[r2SCAN] alpha-quartz silicon dioxide (space group P3_221, #154), complex of a C atom occupying a Si lattice site and a Mg atom occupying a Si lattice site (CSi–MgSi), charge -2, C1 symmetry, atom: the defect's C, with 4 O as neighbours: maximum eigenvalue of the atom's 3×3 on-site Hessian block (all other atoms frozen) = 57.4 eV/Å², middle eigenvalue of the on-site force-constant matrix with all other atoms held fixed = 31.2 eV/Å², on-site force constant along the softest direction (all other atoms fixed) = 26.7 eV/Å²
[HSE06] β-Ga2O3 (space group C2/m), interstitial Pd, in the lowest form on its migration path (remark: not checked against measurements): relaxation volume of the defect with charge 0 = 17.0 Å3
[r2SCAN] a-InGaZnO4 (cooling rate 270 K/ps), O atom (bonded to 2 In, 1 Ga and 1 Zn; 2.44 Å from the defect) at interstitial H (charge -1; as H on metal; nearest metals Ga at 1.7 Å, Zn at 1.8 Å, Zn at 2.6 Å, In at 3.0 Å and Ga at 3.1 Å) (remark: not checked against measurements; a learned potential made the glass; usually not the lowest form at this charge; without the cell's charged background, about 0.2 eV higher per unit of positive charge; with the core hole its sign may differ): initial-state O 1s core-level binding energy shift relative to the O average in the defect-free film = 0.33 eV, initial-state O 1s core-level shift (CLS) from the same atom's binding energy in the pristine structure = -0.43 eV
[transition-state theory on optB88-vdW//r²SCAN+rVV10] Cu2O(100) with 5.6×10¹⁴ cm⁻² bridging OH (copper native oxide model), reaction C6H11O* + H2 → C6H12O + H* at a full inhibitor layer of 3-hexyne (bound by hexyne + H* → C6H11*; 2.8 per nm²), 1.43 nm² cell, gas at 10 Pa (remark: r2SCAN+rVV10 missed its lab check on layers' densities and losses; an unconfirmed saddle; with estimated vibrations): log10 of the site-normalised net rate (s⁻¹) at 150 °C, parallel reactions not considered = -8.4, log10 of the site-normalised net rate (s⁻¹) at 250 °C, parallel reactions not considered = -6.1, log10 of the site-normalised net rate (s⁻¹) at 350 °C, parallel reactions not considered = -4.6, log10 of the site-normalised net rate (s⁻¹) at 450 °C, parallel reactions not considered = -3.5
[CCSD(T)//ωB97X-D3(BJ)] the gas-phase dissociative electron attachment e⁻ + SiH2(OSiMe3) → SiH(OSiMe3)⁻ + H (remark: not checked against measurements): thermodynamic threshold energy at 0 K = 1.87 eV
[rev-vdW-DF2] scission of chemisorbed SiO into O and Si adatoms on Si-terminated CoSi2(111) (remark: not checked against measurements): energy change of the surface reaction, each species adsorbed on its own = 0.73 eV
[ωB97X-D3(BJ)] gaseous CH2=C=O, name: ketene: ZPE = 0.869 eV, lowest harmonic frequency = 447 cm-1, maximum harmonic vibrational wavenumber = 3316 cm-1
[transition-state theory on r²SCAN+rVV10] bare Mo(110) surface, bis(acetylacetonato)dioxomolybdenum adsorbed on a full inhibitor layer of acetic acid (bound by AcOH → C2H3O* + O* + ½ H2; 3.9 per nm²), 1.54 nm² cell, gas at 10 Pa (remark: not checked against measurements; with estimated vibrations): log10(θ) at adsorption-desorption equilibrium for the intact molecule, 250 °C, reactions ignored = 0.0
[r2SCAN] cassiterite (stannic oxide), Ge atom occupying a Sn lattice site (GeSn), neutral: off-centre shift of germanium relative to the lattice site = 0.00 Å
[LAK on r²SCAN geometries] amorphous In-Ga-Zn oxide (In:Ga:Zn = 2:1:2), Ga atom (bonded to 4 O; 3.61 Å from the defect) at an O vacancy (charge +2; the missing O was bonded to 1 In and 3 Zn; nearest metals Zn at 1.8 Å, Zn at 2.7 Å, In at 3.1 Å, Zn at 3.5 Å and Ga at 3.6 Å) (remark: such values missed their lab check; a learned potential made the glass; includes a lasting rearrangement of the glass): ⁷¹Ga quadrupole coupling C_Q (eQV_zz/h) = -11.5 MHz
[r²SCAN+rVV10] SiO2 (amorphous, Si:OH = 6:1, model formula Si36O75H6), reaction Si-OH + HCl → Si-Cl + H2O of one molecule with one Si-OH bond, at one 1.62 Å bond picked for a low product, with the attacked Si bonded to 4 O, and the leaving O to 1 H and 1 Si at an angle of 124° to the bond (remark: not checked against measurements; the glass is a bond-switching model): energy of the unreacted molecule adjacent to the bond vs. the isolated molecule and guest-free glass = -0.28 eV
[r²SCAN+rVV10] clean NiSi(010) slab (Miller indices referred to the Pnma cell with b shortest), surface Ni atom (bonded to 4 Si, and to Cl of the adsorbate; 0.2 Å above the adsorbate-free surface's top heavy atom) beside reacted SiMeCl3 (split into CH3Cl2Si (on Ni and Si) and Cl (on Si)), coverage 0.89 per nm² (remark: the thin slab distorts; the surface is metastable, as it has a lower form; other products may be lower): smallest bonded Ni–Si distance = 2.22 Å, longest Ni–Si bond length = 2.34 Å, bond length between surface Ni and adsorbate Cl = 2.43 Å
[rev-vdW-DF2] single Ti-for-Si substitution in the top atomic layer of the Si-terminated (112) facet of tetragonal-phase WSi2 (remark: this method missed its lab check on pure metals): formation energy of substitutional Ti on the Si site (referenced to the elemental solids) = -0.08 eV, impurity segregation energy, E(this site) − E(same site type 4.4 Å deep) = -0.63 eV
[r²SCAN ΔSCF on r²SCAN+rVV10 geometries] clean β-Si3N4(0001) surface, N atom (in C2H6N; bonded to 2 C, and to Si of the surface) of the adsorbed product of the step SiMe3(NMe2) → SiMe3* + NMe2*, coverage 0.67 per nm² (remark: not checked against measurements; the surface is metastable, as it has a lower form; the product may have lower forms): N 1s core-level shift relative to N bonded to 2 C and one Si in gas-phase SiMe3(NMe2) = 0.05 eV, initial-state term of the nitrogen 1s core-level shift (CLS), taking nitrogen bonded to 2 C and Si in an isolated (CH₃)₃SiN(CH₃)₂ molecule as zero = 1.31 eV, electronic relaxation component of the N 1s core-electron binding energy (CEBE) shift from N coordinated by 2 C and one Si in gas-phase N,N-dimethyltrimethylsilylamine = -1.26 eV
[LAK on r²SCAN geometries] amorphous In-Ga-Zn oxide (In:Ga:Zn = 3:1:2), Zn atom (bonded to 4 O at 1.91 to 2.08 Å), defect-free, quenched sample 6 (remark: such values missed their lab check; a learned potential made the glass): electric quadrupole interaction constant C_Q(⁶⁷Zn) = -21.1 MHz
[HSE06 on r²SCAN geometries] In-Ga-Zn oxide (amorphous, 1:4:1 metal atomic ratio), O atom (bonded to 3 Ga; 3.17 Å from the defect) at interstitial H (charge +1; as a hydroxyl; nearest metals In at 2.4 Å, Ga at 2.5 Å, Ga at 2.6 Å, Ga at 2.8 Å and Ga at 3.0 Å) (remark: such values missed their lab check; a learned potential made the glass): ¹⁷O quadrupolar coupling constant C_Q = 6.08 MHz
[r²SCAN on r²SCAN+rVV10 geometries] free-standing (001) slab of tetragonal (P42/nmc) HfO2 with 6 cation layers, indexed on a 3.6 × 3.6 × 5.2 Å cell, 1×2 cell, bare (remark: not checked against measurements; it may have no barrier to the lower form; only metastable): surface energy (mean of both faces) = 1.49 J/m^2, relative energy ΔE referenced to monoclinic P21/c bulk = 540.5 meV per cation, absolute difference in E_vac between the top and bottom surfaces = 0.00 eV
[optB86b-vdW on r²SCAN geometries] NbC (niobium(IV) carbide) (space group Fm-3m, #225), Co at an interstitial site (Co_i) (remark: not checked against measurements): solution energy of Co relative to bulk Co = 3.72 eV
[r2SCAN] amorphous In-Ga oxide (In:Ga = 3:1), In atom (bonded to 6 O; 3.04 Å from the defect) at interstitial H (charge -1; as H on metal; nearest metals In at 1.8 Å, In at 2.2 Å, In at 2.5 Å, In at 3.0 Å and In at 3.1 Å) (remark: not checked against measurements; a learned potential made the glass; usually not the lowest form at this charge; without the cell's charged background, about 0.2 eV higher per unit of positive charge; with the core hole its sign may differ): initial-state In 1s core-level binding energy shift relative to the In average in the defect-free film = -0.23 eV, initial-state In 1s core-level shift (CLS) from the same atom's binding energy in the pristine structure = 0.14 eV
[HSE06] bixbyite indium sesquioxide, complex of a C atom occupying an O lattice site and a F atom occupying an O lattice site (CO–FO), in its lowest form at each charge (remark: its two charges lie on unlike sites or axes; not checked against measurements): ε(+1/-1) − Ev = 2.54 eV, pressure coefficient of the (+1/-1) transition level relative to the valence band maximum = 11 meV/GPa, pressure coefficient of EC − ε(+1/-1) = 26 meV/GPa
[HSE06 on r²SCAN geometries] amorphous In-Zn mixed oxide with a molar In-to-Zn ratio of 1:5, O atom (bonded to 4 Zn; to 5 Zn without the defect; 3.43 Å from the defect) at an O vacancy holding one H (charge +1; as H on metal; the missing O was bonded to 4 Zn; nearest metals Zn at 1.9 Å, Zn at 2.0 Å, Zn at 2.0 Å, Zn at 2.8 Å and Zn at 3.1 Å) (remark: such values missed their lab check; a learned potential made the glass; the sign means little, as η is near 1): ¹⁷O quadrupolar coupling constant C_Q = -2.82 MHz
[a collision-limit estimate on CCSD(T)//PBE0-D3(BJ)] gas-phase reaction Mg(NEt2)2 → Mg(NEt2) + NEt2 (remark: not checked against measurements): log10 k∞ (s⁻¹), upper bound, 200 °C = -14.4, log10 k∞ (s⁻¹), upper bound, 300 °C = -8.5, log10 k∞ (s⁻¹), upper bound, 400 °C = -4.3
[RPBE on r²SCAN+rVV10 geometries] ferroelectric orthorhombic (Pca2_1) Hf0.5Zr0.5O2(001) sandwiched between short-circuited W(001) electrodes, 8 cation planes thick, ordered alloy, bcc W strained to fit the film, abrupt single-domain model, polarization counted from cubic fluorite (remark: the same calculation in r2SCAN+rVV10 missed its lab check; the electrode is strained by up to 5.2%; includes any change in the interface's bonding): n-type Schottky barrier for P away from the electrode relative to P toward it = -0.20 eV
[PBEsol] NaCl-type MgO with 2 Be substituted for Mg per 16 formula units, one quasi-random cell, (001) film clamped to the lattice of NbN, space group P1, pseudocubic axes a ≤ b (remark: not checked against measurements; includes local shifts around the defects): polar displacement parallel to a averaged over magnesium sites = 0.041 Å, mean Mg polar displacement ⟨ub⟩ = 0.041 Å, average c-axis polar displacement of magnesium atoms = 0.017 Å, formal-charge ionic polarization = 21.2 μC/cm²